AlSb [#216], intrinsic stacking fault (ISF) on (111), εzz = −3% (z ∥ plane normal), enthalpy at the corresponding fixed σzz by PBEsol on r²SCAN geometries => change in electron potential energy across the fault in the direction of the cation face 0.013 eV
reaction Ti(CH3CH(CH3)O)3(NH)* → Ti(CH3CH(CH3)O)3N* + H* on N/Ti-terminated TiN(100) by rev-vdW-DF2 (remark: this method missed its lab check) => activation energy from the adsorbed reactant 1.46 eV
GaInO₄Zn [#10], hafnium–oxygen complex (Hf_In–Oᵢ), Ga and Zn ordered in rows, charge 0, spin 1/2, on the In site with 6 O at a mean 2.19 Å, about Cs symmetry, nucleus: In with 6 O at 2.08 to 2.31 Å, 2.08 Å from the atom with the most spin, mean of 2 alike by hybrid DFT (HSE06) (remark: this charge is never the stable one; the isotropic part lacks core polarization) => ¹¹⁵In isotropic hyperfine constant -94.0 MHz, axial hyperfine parameter b for indium-115 (with A∥ = a + 2b) -1.30 MHz
amorphous SiO2 with 4.1 OH per nm², reaction O-H* + Hf(MeCp)2Me(OMe) → O-Hf(MeCp)2(OMe)* + CH4 (Hf(MeCp)2Me(OMe) = methoxo(methyl)bis(methylcyclopentadienyl)hafnium) at a full inhibitor layer of butylphosphonic acid (bound by BuPO3H2 + OH* → PC4H10O3* + H2O; 3.4 per nm²), 1.45 nm² cell, gas at 10 Pa by transition-state theory on rev-vdW-DF2//r²SCAN+rVV10 (remark: not checked against measurements; from a constrained structure, not a true saddle; one patch of a glass that a learned potential made; the final products' energy is unknown; the slab has a lower form; with estimated vibrations) => log10(net TOF / s⁻¹) at 150 °C, without competing reactions -51.6, log10(net TOF / s⁻¹) at 250 °C, without competing reactions -42.5, log10(net TOF / s⁻¹) at 350 °C, without competing reactions -36.3
amorphous Al2O3 with 7.2 OH per nm², N atom (bonded to 2 C and Mo, and to Al of the surface) of intact adsorbed Mo(NMe2)4, coverage 0.90 per nm² by r²SCAN ΔSCF on r²SCAN+rVV10 geometries (remark: its lab check passed, but had no case like this; one small patch, and a learned potential made the glass; the surface is metastable, as it has a lower form; at best metastable, as a reacted form is lower) => N 1s XPS peak position on a binding-energy scale zeroed at the adsorbate-free surface's vacuum level and calibrated with one measured line 403.68 eV
S adsorbed on clean Al(111), coverage 1.2 nm⁻², reaction S(g) → S(surface), surface unit cell of 0.83 nm² by RPBE//r²SCAN+rVV10 (remark: r2SCAN+rVV10 missed its lab check) => average reaction energy from zero to this coverage -4.55 eV
gas-phase oxidative addition RhCp + HCl → RhHCpCl by CCSD(T)//ωB97X-D3(BJ) (remark: the same calculation in ωB97M-V missed its lab check on transition metals' reaction enthalpies) => molar reaction enthalpy ΔrH at T = 298 K -207.0 kJ/mol
free-standing 2H-MoSe₂ ML with Nb at one Mo site and an H atom adsorbed beside it by rev-vdW-DF2 (remark: the same atoms are lower as another defect; not checked against measurements) => association energy (positive if bound) for neutral defects 1.29 eV